Q: What does rev-vdW-DF2 give for an ordered monolayer of the thiol C11H22S (R-SH → RS* + ½ H2, R = undec-10-enyl) on clean Ni(111) (3.85 molecules per nm², 1 per cell) (remark: not checked against measurements; uncertain by about 0.2 μB)?
A: The FM slab spin moment difference, coated minus uncoated is -0.3 μB per molecule.